1T-hafnium(IV) sulfide, nanosheet, 3 ML; rev-vdW-DF2; hole mass (harmonic mean over directions) 0.261 m_e
rhombohedral Ga$_2$ScInO$_6$ (R3, #146); PBEsol (remark: doubtful); hole mass (harmonic mean over directions) 1.895 m_e
WMoS3Se (Cm), sheet, 2 layers; PBE+D3(BJ); hole mass (harmonic mean over directions) 1.075 m_e
Zr3Si2GeN8 (C2); PBE (remark: doubtful); hole mass (harmonic mean over directions) 1.590 m_e